Calculated properties

With HSE06+SOC, we obtain for the AlxGa1−xN (x = 0.4375)/AlxGa1−xN (x = 0.6875) interface on a (0001) AlN substrate (remark: this method failed a lab check: barrier for holes) a hole barrier from the first layer into the second of 0.186 eV. With r2SCAN+rVV10, we obtain for MgAg(110)/MgCl2(0001) a shortest distance across of 3.38 Å and an interface dipole of 0.554 eV. With r2SCAN+rVV10 with HSE06 band edges, we obtain for the NbPd3(101)/tetragonal GeO2(100) interface (remark: this method failed a lab check: a barrier's change between two metals on one substrate) an electron barrier of 0.200 eV and a hole barrier of 3.55 eV. With r2SCAN+rVV10, we obtain for Cmc21 Si2N2O(010) on Fd-3m Si(111) a shortest distance across of 1.77 Å. With r2SCAN+rVV10, we obtain for LiF(100)/LiH(100) a work of separation of 0.898 J/m², a shortest distance across of 2.00 Å and an interface dipole of -0.846 eV. With r2SCAN+rVV10, we obtain for R-3 CaSnF6(01-12) on R-3 MgTiO3(0001) a work of separation of 0.637 J/m², a shortest distance across of 1.90 Å and an interface dipole of -0.172 eV. With r2SCAN+rVV10 with HSE06 band edges, we obtain for the hexagonal GaN(11-20)/InPO4(011) interface a valence offset (film less substrate) of 2.29 eV and a conduction offset (film less substrate) of 0.966 eV. Calculations on the NaAlF4(010)/Y3TaO7(100) interface with r2SCAN+rVV10 with HSE06 band edges yield a valence offset (film less substrate) of -4.00 eV and a conduction offset (film less substrate) of 0.226 eV. Calculations on Fm-3m Pt(110) on Pm-3n V3Sb(110) with r2SCAN+rVV10 yield a work of separation of 7.00 J/m², a shortest distance across of 2.37 Å and a contact potential of 1.59 eV. With r2SCAN+rVV10, we obtain for BaSnO3(100)/CaO(100) a work of separation of 1.45 J/m², a shortest distance across of 2.09 Å and an interface dipole of 1.24 eV. Calculations on Ir3Sr on top of amorphous Al2O3 with r2SCAN (remark: a learned potential made the glass; this method failed a lab check: effective work function on HfO₂) yield an effective work function of 3.67 eV. Calculations on ZrTe(11-20)/monoclinic HfO2(10-1) with r2SCAN+rVV10 (remark: this method failed a lab check: work of separation) yield a work of separation of 1.25 J/m². With r2SCAN+rVV10, we obtain for Cd(10-10)/BaNiO3(10-10) (remark: this method failed a lab check: work of separation) a work of separation of 0.796 J/m². Calculations on SnHfCa2O6 [P21/c] with r2SCAN yield a bulk modulus of 169 GPa. Calculations on SrF2(110)/ScAlO3(001), coincidence cell 2 with r2SCAN+rVV10 yield a work of separation of 1.07 J/m², a shortest distance across of 2.01 Å and an interface dipole of -2.24 eV. With r2SCAN+rVV10, we obtain for α-W(110)/WC(10-10), coincidence cell 3 a work of separation of 6.05 J/m², a shortest distance across of 1.99 Å and a contact potential of -0.408 eV. Experimentally, the interface of CdS with InP has a conduction band offset of 0.56 eV (in size, p-InP on N-CdS, C-V intercept). Experimentally, the interface of InP with CdS has a valence band offset of 0.77 eV (in size, (100) face, crystalline CdS on InP(100), photoemission). Calculations on the hexagonal CdS(0001)A/InP(111)B interface with r2SCAN+rVV10 with HSE06 band edges yield a valence offset (film less substrate) of -0.555 eV and a conduction offset (film less substrate) of 0.254 eV. With r2SCAN, we obtain for the AlScLa2O6 (121) surface [I4/m] a surface energy of 1.55 J/m2. Calculations on IrLa on top of amorphous HfSiO4 with r2SCAN with HSE06 band edges (remark: a learned potential made the glass; doubtful) yield a hole barrier of 5.15 eV. Calculations on Sn2ZnHf9 [P4/mmm] with r2SCAN yield a bulk modulus of 113 GPa. With r2SCAN+rVV10 with HSE06 band edges, we obtain for the Tl(0001)/single-layer GeS junction (remark: this method failed a lab check: a barrier's change between two contacts, against spectra) an electron barrier of 0.685 eV and a hole barrier of 1.71 eV. With r2SCAN, we obtain for the interface between TaSi2 and InGaAs2(001) an interface energy of 1.44 J/m². With vdW-DF-cx, we obtain for MgHf2N2 [P-3m1] a formation energy of -1.13 eV/atom. With HSE06 with r2SCAN's spin-orbit shift, we obtain for the 2D heterostructure HfSeS/HfSe2 a computed lower sheet's gap of 1.13 eV and a computed upper sheet's gap of 1.41 eV. With r2SCAN, we obtain for MnFeB2 [I41md] a density of 6.68 g/cm³, an energy above competing phases of 6 meV/atom, a cohesive energy of 5.45 eV/atom and a states at Fermi level of 0.36 per eV per atom. With r2SCAN+rVV10, we obtain for P-3m1 PtSe2(0001) on P21/c HfO2(10-1) a shortest distance across of 2.59 Å and an interface dipole of -0.212 eV. With r2SCAN+rVV10, we obtain for Ag(100)/MgSb2O6(100) (remark: this method failed a lab check: work of separation) a work of separation of 1.14 J/m². Calculations on the interface between Er and Cd2SeTe(001) with r2SCAN yield an interface energy of -2.79 J/m². Calculations on Fm-3m TiN(100) on I4/mcm SrS2(001) with r2SCAN+rVV10 yield a shortest distance across of 2.34 Å and an interface dipole of -3.24 eV. Calculations on the CoGa(110)/CaO(100) interface with r2SCAN+rVV10 with HSE06 band edges (remark: this method failed a lab check: a barrier's change between two metals on one substrate) yield an electron barrier of 3.24 eV and a hole barrier of 2.07 eV. With r2SCAN+rVV10 with HSE06 band edges, we obtain for the rhombohedral Al2O3(01-12)/PbTe(111) interface, coincidence cell 2 a valence offset (film less substrate) of -3.69 eV and a conduction offset (film less substrate) of 4.12 eV. With r2SCAN+rVV10, we obtain for MgF2(100)/AlF3(01-12) a work of separation of 1.26 J/m², a shortest distance across of 1.85 Å and an interface dipole of -2.00 eV.